ordered Mg0.5Zn0.5Se [P-4m2, #115], molybdenum at the zinc position, an ordered alloy by DD-RSH-CAM → shortest Mo–Se separation, defect charge +2 2.43 Å, off-centre displacement of the Mo atom at charge +2 0.01 Å, shortest Mo–Se separation, defect charge +1 2.50 Å, off-centre displacement of the Mo atom at charge +1 0.17 Å, shortest Mo–Se separation, defect charge 0 2.59 Å, off-centre displacement of the Mo atom at charge 0 0.04 Å
aqueous conversion of [RuO2(C3H3O4)(OH)(H2O)] (trigonal bipyramidal, triplet, ligand bound by 1 carboxyl O, protonated at carboxyl O) to [RuO2(C3H3O4)(OH)(H2O)] (trigonal bipyramidal, singlet, ligand bound by 1 carboxyl O, protonated at carboxyl O), ligand, in any protonation state: malonate by r2SCAN-D4/SMD//B3LYP-D4 with no outer waters (remark: not checked against measurements) → ΔG⦵ at 25 °C 5.5 kJ/mol